reaction Mo(PhEt)2* → Mo(PhEt)* + PhEt* on Mo(110) precovered with 1.1 PhEt per nm², 1.75 nm² cell, PhEt: ethylbenzene | RPBE//rev-vdW-DF2 (remark: the clean surface's value is doubtful; only an estimate, as no saddle converged) | transition-state destabilisation relative to the clean surface, both energies referenced to the gas (positive = less stable) 0.81 eV
decomposition of *Rh(CH₂CHCH₂)₃ to *Rh(CH₂CHCH₂)₂ and *CH₂CHCH₂ on CO-modified Rh(211) (CO coverage 7.3 nm⁻²), 1.78 nm² cell | RPBE//rev-vdW-DF2 (remark: it binds differently on the clean surface; the clean surface's value is doubtful) | transition-state destabilisation relative to the clean surface, both energies referenced to the gas (positive = less stable) 3.11 eV
the reaction Ir(Me-amd)(CO)2* → Ir(Me-amd)(CO)* + CO* on Ir(111) precovered with 11.2 Al per nm², 1.61 nm² cell, Me-amd: N,N'-dimethylacetamidinate | optB88-vdW//rev-vdW-DF2 (remark: the same calculation in rev-vdW-DF2 missed its lab check on clean surfaces' barriers; the barrier may be far too high, as the path may not begin at the reactant's lowest pose; the surface itself rearranges; the search may have missed a lower arrangement of the layer; it binds differently on the clean surface) | transition-state destabilisation relative to the clean surface, both energies referenced to the gas (positive = less stable) 0.69 eV
the reaction Ru(cymene)(chd)* + O* → Ru(cyclo[CH2CHCHCHCHCH])(cymene)* + OH* on Ru(0001) precovered with 7.5 O per nm², 1.59 nm² cell, chd: 1,3-cyclohexadiene, cymene: p-cymene | RPBE//rev-vdW-DF2 (remark: it binds differently on the clean surface; the clean surface's cell may differ in width) | transition-state destabilisation relative to the clean surface, both energies referenced to the gas (positive = less stable) -0.33 eV